Simulation summary

At the DFT-r2SCAN level, SnAu$_{2}$Ag$_{5}$ (Pbam) shows a d$_{NN}$(Ag–Au) of 2.88 Å, a shortest Ag–Ag distance of 2.91 Å and a d$_{NN}$(Au–Sn) of 2.91 Å.
According to DFT-r2SCAN, Ga$_{2}$MnSrGe (P4/mmm) has a mean Bader effective charge Q$_{B}$ of Sr of 1.34 e, a mean Bader effective charge Q$_{B}$ of Mn of 0.07 e, a mean Bader effective charge Q$_{B}$ of Ga of -0.32 e and a mean Bader effective charge Q$_{B}$ of Ge of -0.77 e.